First-principles data

[DFT-r2SCAN] RuIrSi₂ in Cm: states at Fermi level with spin-orbit coupling = 0.31 per eV per atom, cohesive energy with spin-orbit coupling = 6.03 eV/atom
[r²SCAN+rVV10] Na₂MnHf₂Te₆ in C2/m: electron mass (along b) = 0.38 m_e, electron mass (at 6° from the normal to the bc plane) = 0.74 m_e, electron mass (at 6° from c) = 2.5 m_e
[DFT-r2SCAN] NiCr₂Te₄ in Fd3̄m: log moment slope with log volume = 1.00, hydrostatic bulk modulus = 60.3 GPa
[DFT-r2SCAN] Gd₂Hf₂O₇ in C2/m: shear modulus = 30.6 GPa, Young's modulus = 84.1 GPa, Poisson ratio = 0.37, density = 7.12 g/cm³, hydrostatic bulk modulus = 98.4 GPa, universal anisotropy index = 4.2
[DFT-r2SCAN] HfZrTiNi₄As₄ in Pm: formation energy = -0.8 eV/atom
[DFT-r2SCAN] K3Sc2RhO6 in C2/m: distance to the next valence band = 0.01 eV
[DFT-r2SCAN] BaSrAg in C2/m: quadrupole coupling size (Sr) = 11.8 MHz, highest NQR line (Sr) = 1.89 MHz, field gradient Vzz (Ag) = -4.18 ×10²¹ V/m², field gradient's asymmetry (Ag) = 0.58
[DFT-r2SCAN] KSbBr₂F₄ in P4₂/m: mean Bader basin volume (K) = 21.2 Å³, mean Bader basin volume (Sb) = 10.1 Å³, mean Bader basin volume (Br) = 40.7 Å³, mean Bader basin volume (F) = 17.4 Å³
[DFT-r2SCAN] Mo₆AlSi in Pm3̄: mean Bader basin volume (Mo) = 16.0 Å³, mean Bader basin volume (Al) = 8.0 Å³, mean Bader basin volume (Si) = 14.9 Å³
[DFT-r2SCAN] Cu₂NiSi in P4/mmm: width of hyperbolic range = 0.00 eV, mean interband ε2 from 800 to 2500 nm = 12
[r²SCAN+rVV10] Rb3Mg2PuBr9 in P-3m1: magnetisation = 0.14 T, spin polarisation at Fermi level = 89 %
[DFT-r2SCAN] Fe₆GaAl₅ in Cmmm: nearest neighbours (Fe–Fe) = 2.61 Å, nearest neighbours (Ga–Al) = 2.61 Å, nearest neighbours (Al–Al) = 2.62 Å
[DFT-r2SCAN] Li₈Zn₂Ge₃ in R3̄c: nearest neighbours (Li–Li) = 2.43 Å, nearest neighbours (Zn–Ge) = 2.52 Å
[r²SCAN shifted to the HSE06 gap] Al4As2O9 in Pbam: refractive index at 589 nm (along a) = 1.82, refractive index at 589 nm (along b) = 1.85, refractive index at 589 nm (along c) = 1.85
[r²SCAN+U+rVV10] francisite-type BiCu₃O₂(SeO₃)₂I: field gradient Vzz (Bi) = -41.9 ×10²¹ V/m², field gradient's asymmetry (Bi) = 0.81, quadrupole coupling size (Bi) = 428 MHz, highest NQR line (Bi) = 67.3 MHz, field gradient Vzz (Se) = -36.7 ×10²¹ V/m², field gradient's asymmetry (Se) = 0.10
[r²SCAN+rVV10] Cs₃KTl₂Br₆ in C2/m: mean Bader charge (Cs) = 0.83 e, mean Bader charge (K) = 0.85 e, mean Bader charge (Tl) = 0.67 e, mean Bader charge (Br) = -0.78 e
[DFT-r2SCAN] BaSrAgZn in F-43m: plasma frequency = 4.20 eV, rms Fermi velocity = 4.82 ×10⁵ m/s, resistivity times mean free path = 14.4 ×10⁻¹⁶ Ω m²
[DFT-r2SCAN] Ti₆AuIn in Pm3̄: mean Bader charge (Ti) = 0.71 e, mean Bader charge (Au) = -2.53 e, mean Bader charge (In) = -1.71 e
[DFT-HSE06] Mg2HgF6 in P-31m: computed least direct gap = 5.76 eV, computed band gap with spin-orbit coupling = 4.91 eV, computed least direct gap with spin-orbit coupling = 5.58 eV
[r²SCAN+U+rVV10] Rb₂MnHCl₆ in I4/mmm: nearest neighbours (H–Cl) = 1.56 Å, nearest neighbours (Mn–Cl) = 2.28 Å, nearest neighbours (Rb–Cl) = 3.45 Å
[r²SCAN+U] Sr2Fe(BO3)2 in C2/m: mean Bader charge (Sr) = 1.64 e, mean Bader charge (Fe) = 1.50 e, mean Bader charge (B) = 2.39 e, mean Bader charge (O) = -1.59 e
[DFT-r2SCAN] YCo₃C in Pm3̄m: states at the Fermi level = 0.40 per eV per atom
[r²SCAN+U] Ni₅VO₄(BO₃)₂ in Pmc2₁: electrons per atom (filled shells, Ni 3d) = 8.2, band centre from the Fermi level (filled shells, Ni 3d) = -3.27 eV, electrons per atom (filled shells, V 3d) = 3.0, band centre from the Fermi level (filled shells, V 3d) = -3.26 eV, electrons per atom (filled shells, B 2p) = 1.0, band centre from the Fermi level (filled shells, B 2p) = -6.19 eV
[DFT-r2SCAN] Sr₄CaSi₃ in I4/mcm: interband ε2 (3 eV) = 11, interband ε2 (5 eV) = 5.3